Calculated properties

At the DFT (r2SCAN) level, BeHg$_{2}$S$_{3}$ [Cmc2$_{1}$] shows a formation energy per atom of -0.51 eV/atom.
According to DFT (PBEsol), Na$_{2}$AgCl$_{3}$ [I4/mmm] has a static dielectric constant ε$_{0}$ of 8.3.